Calculated properties

formula; case; functional; remark; E_TS relative to the isolated neutral site and a free H atom [eV]; FS energy w.r.t. neutral site + H atom at infinite separation [eV]
V_O close to the interface in SiO₂/Si(001) model 3; 5.7 Å into the amorphous SiO2 from interface 1, total charge 0, reaction: Si-Si + a free H atom → Si• + H-Si, or a bridge of H; r²SCAN; "one path at one site in one model; not checked against measurements"; -0.09; -1.85